Simulation summary

Crystal, System, Theory, Remark, Result
clean (110) surface of molybdenum, "Al atom (in CH3Al; bonded to C, and to 4 Mo of the surface) of reacted AlMeCl2 (split into CH3Al (on Mo) and 2 × Cl (on Mo)), areal coverage of 0.89 per square nanometer", r2SCAN+rVV10, other products may be lower, interatomic distance between bonded Al and C atoms 1.95 angstrom; shortest Al(adsorbate)–Mo(surface) bond length 2.59 angstrom; longest Al–Mo bond length to the surface 3.01 angstrom; height z (z = 0 at the top heavy atom of the adsorbate-free surface) 2.1 angstrom
clean TiN(100) slab, "Al atom (in CH3AlCl; bonded to C and Cl, and to N and Ti of the surface) of the adsorbed product of the step AlMe2Cl → AlMeCl* + Me*, areal coverage of 0.86 per square nanometer", r2SCAN+rVV10, the program warned about the relaxation's electronic state; the product may have lower forms, interatomic distance between bonded Al and C atoms 1.98 angstrom; interatomic distance between bonded Al and Cl atoms 2.23 angstrom; Al–N bond length to the surface 1.95 angstrom; Al–Ti bond length to the surface 2.61 angstrom; height z (z = 0 at the top heavy atom of the adsorbate-free surface) 1.9 angstrom
amorphous InGaZnO₄ with 6.9 OH groups/nm², "Al atom (in C2H5Al; bonded to C, and to 3 O of the surface) of the adsorbed product of the step O-H* + O-AlEt2* → (O)2AlEt* + C2H6 (earlier: AlEt3 monomer binds at O-H and loses Et as C2H6), areal coverage of 0.86 per square nanometer", r2SCAN+rVV10, "one small patch, and a learned potential made the glass; the surface is metastable, as it has a lower form; the product may have lower forms", interatomic distance between bonded Al and C atoms 1.97 angstrom; shortest Al(adsorbate)–O(surface) bond length 1.78 angstrom; longest Al–O bond length to the surface 1.87 angstrom; height z (z = 0 at the top heavy atom of the adsorbate-free surface) -0.4 angstrom